formula, case, theory, remark, "r(Pd-Cl) at the TS, bond formed [angstrom]", Pd–Cl separation at the saddle point (shortest of 3 bonds broken in the reaction) [angstrom], Pd–Cl separation at the saddle point (longest of 3 bonds broken in the reaction) [angstrom], minimum possible magnitude of the TS imaginary frequency [cm^-1]
Pd(111) with 3.8×10¹⁴ Cl/cm² on its terrace, "etch step *PdCl + *Cl → PdCl2(g) (the Pd is an adatom, and takes Cl from the terrace), 1.05 nm² supercell", r2SCAN+rVV10, r2SCAN+rVV10's magnetism here may be an artefact; the saddle may be that of another motion, 3.80, 2.39, 2.96, 57